Computed values

1. ordered Sr0.2Ca0.8O in C2/m: r2SCAN high-frequency dielectric constant ε∞ (r2SCAN) 3.53
2. BiCd2O2(AsO4) in Cmc21: r2SCAN high-frequency dielectric constant ε∞ (r2SCAN) 4.16